{"compound": "AsSc3Se2", "space_group": "C2/m, no. 12", "method": "HSE06", "volume [Å³/atom]": 20.3}
{"compound": "MnPt7Ge2", "space_group": "I4/mmm", "system": "(100) surface, 7.9 Å film", "method": "r2SCAN", "density of states within about 0.2 eV of the Fermi level [states/eV per atom]": 0.556, "spin polarisation near the Fermi level [%]": 2.38, "largest spin moment on one atom [μB]": 4.305}
{"compound": "FeMoTi6", "space_group": "I4/mmm, no. 139", "system": "Ta at the Mo position (Ta_Mo), 1 in 4", "method": "PBEsol", "density of states within about 0.4 eV of the Fermi level [states/eV per atom]": 1.464}
{"compound": "Al3CuRu2", "space_group": "Cmmm, no. 65", "method": "vdW-DF-cx", "density of states within about 0.2 eV of the Fermi level [states/eV per atom]": 0.318}
{"compound": "CrF5Rb2", "space_group": "P4/mmm, no. 123", "system": "neutral interstitial F (F_i), 32-atom cell", "method": "r2SCAN", "theoretical widest gap near the Fermi level [eV]": 2.514, "theoretical gap between filled and empty levels [eV]": 0.000}
{"compound": "La4CuZn", "space_group": "P4/mmm", "system": "(110) surface, 7.9 Å film", "method": "r2SCAN+SOC", "work function [eV]": 2.76}
{"compound": "ThIrAl", "space_group": "P-62m", "system": "(10-10) surface, 12.3 Å film", "method": "HSE06", "density of states within about 0.2 eV of the Fermi level [states/eV per atom]": 0.547}
{"compound": "Al3Ga4InN8", "space_group": "Cm, no. 8", "method": "PBEsol", "theoretical widest gap near the Fermi level [eV]": 1.849, "theoretical gap between filled and empty levels [eV]": 1.849}
{"compound": "V4W5", "space_group": "I4/mmm, no. 139", "system": "(100) surface, 9.2 Å film", "method": "r2SCAN", "density of states within about 0.2 eV of the Fermi level [states/eV per atom]": 0.840, "spin polarisation near the Fermi level [%]": 27.99, "largest spin moment on one atom [μB]": 1.822}
{"compound": "ilmenite NiTiO3", "space_group": "R-3", "system": "Mo substituting for Ti, 25% Mo", "method": "PBEsol", "remark": "not the ground state", "theoretical widest gap near the Fermi level [eV]": 0.305, "theoretical gap between filled and empty levels [eV]": 0.029}
{"compound": "orthorhombic ruthenium diboride", "system": "Ga at the B position (Ga_B), 1 in 16", "method": "MACE-MPA-0 (machine-learned potential)", "substitution energy [eV]": 2.13}
{"compound": "Ni3Sn", "space_group": "P63/mmc, no. 194", "system": "(10-10) surface, 9.1 Å film", "method": "HSE06", "remark": "doubtful: it includes the strain energy of another functional's geometry", "surface energy [J/m2]": 1.53}
{"compound": "Ag3Se2TaTe2", "space_group": "Cmm2, no. 35", "system": "neutral interstitial Ta (Ta_i), 32-atom cell", "method": "Hartree-Fock", "net spin moment of the cell [μB]": 3, "largest spin moment on one atom [μB]": 1.713}
{"compound": "6R-tantalum disulfide", "space_group": "R3m, no. 160", "method": "LDA", "remark": "doubtful: a reported test of magnetic order or of stability may not show what is said of it", "density of states within about 0.4 eV of the Fermi level [states/eV per atom]": 0.525}
{"compound": "Ca3Ag2Al7", "space_group": "R-3m", "method": "r2SCAN-L", "density of states within about 0.4 eV of the Fermi level [states/eV per atom]": 0.382}
{"compound": "Ir3MgY3Zn2", "space_group": "Amm2, no. 38", "system": "(010) surface, 6.1 Å film", "method": "r2SCAN", "density of states within about 0.2 eV of the Fermi level [states/eV per atom]": 0.538}
{"compound": "Fe2MnNi", "space_group": "I4/mmm, no. 139", "method": "PET-OMat-S (machine-learned potential)", "remark": "without LO-TO splitting", "highest zone-center phonon [cm-1]": 265}
{"compound": "Mn2InTaO6", "space_group": "R3", "system": "N substituting for O (site 1 of 2), 1 in 24", "method": "r2SCAN+rVV10", "net spin moment of the cell [μB]": 1, "largest spin moment on one atom [μB]": 4.300}
{"compound": "AuOY", "space_group": "P4/nmm, no. 129", "system": "(100) surface, 5.7 Å film", "method": "MACE-MPA-0 (machine-learned potential)", "surface energy [J/m2]": 0.96}
{"compound": "PdPt6", "space_group": "C2/m, no. 12", "method": "r2SCAN", "remark": "doubtful: it includes the strain energy of another functional's geometry", "formation energy [eV/atom]": -0.01}
{"compound": "Ga5O8Zn", "space_group": "I-4m2, no. 119", "system": "neutral interstitial H atom (H_i), 28-atom cell, from the pure elements", "method": "HSE06", "remark": "doubtful: it includes the strain energy of another functional's geometry", "formation energy [eV]": 0.32}
{"compound": "In6La", "space_group": "P4/nbm, no. 125", "method": "PBEsol", "remark": "doubtful", "density of states within about 0.4 eV of the Fermi level [states/eV per atom]": 0.270}
{"compound": "As2Ir2SeTe", "space_group": "P21, no. 4", "method": "SCAN0", "remark": "doubtful: it includes the strain energy of another functional's geometry", "energy of mixing from IrAsTe and IrAsSe in the P213 structure [meV/atom]": 29.73}
{"compound": "Pt3PdSe8", "system": "neutral Pt-on-Pd antisite in a sheet, 48-atom cell, from the pure elements", "method": "r2SCAN", "formation energy [eV]": -0.50}
{"compound": "Sb3SnTe4Y8", "space_group": "R-3m, no. 166", "system": "neutral vacancy on the Y sublattice (V_Y) (next to 3 Sb and 3 Te), 32-atom cell", "method": "mBEEF", "density of states within about 0.4 eV of the Fermi level [states/eV per atom]": 0.241}
{"compound": "Al3Ga2PSb4", "space_group": "C2, no. 5", "method": "LDA", "theoretical band gap [eV]": 0.35}
{"compound": "IrTi", "space_group": "Cmcm, no. 63", "method": "HSE06", "density of states within about 0.4 eV of the Fermi level [states/eV per atom]": 0.441}
{"compound": "AsSn2Te", "space_group": "R3m, no. 160", "system": "P at the As position (P_As), 1 in 7", "method": "r2SCAN", "density of states within about 0.4 eV of the Fermi level [states/eV per atom]": 0.428}
{"compound": "Mn3Ge", "space_group": "I4/mmm", "system": "neutral Ge vacancy, 32-atom cell", "method": "r2SCAN", "density of states within about 0.4 eV of the Fermi level [states/eV per atom]": 0.586, "spin polarisation near the Fermi level [%]": -35.69, "net spin moment of the cell [μB]": 12.82, "largest spin moment on one atom [μB]": 3.750}
{"compound": "AuMg2Y", "space_group": "Cmcm, no. 63", "method": "HSE06", "remark": "doubtful: it includes the strain energy of another functional's geometry", "formation energy [eV/atom]": -0.53}
{"compound": "Al2As7Ga5", "space_group": "Imm2, no. 44", "system": "neutral vacancy on the Al sublattice (V_Al), 28-atom cell", "method": "LDA", "remark": "doubtful", "net spin moment of the cell [μB]": 0.129, "largest spin moment on one atom [μB]": 0.019}
{"compound": "tetragonal CuO2Sr", "system": "W at the Cu position (W_Cu), 1 in 8", "method": "PBEsol", "substitution energy [eV]": -2.39}